Calculations on CH4 adsorbed on Ir(211) with rev-vdW-DF2 yield a max. C-H bond length (adsorbate) of 1.14 Å. Calculations on Si-terminated hexagonal MoSi₂(10-11) with adsorbed CH₃I with rev-vdW-DF2 yield a max. C-H bond length (adsorbate) of 1.10 Å and a carbon–iodine bond length in the adsorbate of 2.15 Å. With rev-vdW-DF2, we obtain for adsorbed C₂H₆ on the silicon-terminated (210) surface of TiSi (indexed with b < c < a) a max. C-H bond length (adsorbate) of 1.12 Å and an intra-adsorbate C–C bond length of 1.52 Å. With rev-vdW-DF2, we obtain for Ti(CH3)Cl2 adsorbed on Si-terminated C54-TiSi2(111) (remark: a pose that displaces a surface atom is lower) a max. C-H bond length (adsorbate) of 1.12 Å and a max. Ti-Cl bond length (adsorbate) of 2.43 Å. With rev-vdW-DF2, we obtain for CH3CH2OH adsorbed on Cu(111) a max. C-H bond length (adsorbate) of 1.11 Å, an intra-adsorbate C–C bond length of 1.51 Å, a carbon–oxygen bond length in the adsorbate of 1.46 Å and an oxygen–hydrogen bond length in the adsorbate of 0.98 Å. With rev-vdW-DF2, we obtain for MoO(CH₃)Cl_ads on molybdenum (110) (remark: some starts fell apart, so it may be short-lived) a max. C-H bond length (adsorbate) of 1.15 Å, a molybdenum–chlorine bond length in the adsorbate of 2.62 Å and a molybdenum–oxygen bond length in the adsorbate of 2.22 Å.